{"formula": "clean (111) facet of Cu", "case": "N,N-dimethylaniline adsorbed, supercell area of 0.88 nm²", "xc": "r2SCAN+rVV10", "d(C_ads–Cu_surf), shortest [angstrom]": 2.59, "total Bader charge of the adsorbed molecule [e]": 0.01}